## In8AlGaP6As4 (space group P1, triclinic)
AM05 results
remark: doubtful: it includes the strain energy of another functional's geometry
energy of mixing from In4GaP3As2 and In4AlP3As2 in the Cm structure: 0.192 meV/atom